{"compound": "thermal ALD of Ru on Ru(0001) from RuH2(PF3)4, then CH3CH2I, then H2", "system": "doses: 10 Pa for 2 s then 100 Pa for 10 s then 100 Pa for 10 s, with 5 s purges", "method": "a mean-field microkinetic model on r2SCAN+rVV10//rev-vdW-DF2 (worse than guessing on published processes)", "remark": "this model missed its lab check; unlimited, CVD-like growth from an endless supply of gas; not yet steady", "net Ru growth per cycle (200 °C) [atoms/nm²]": 0.15}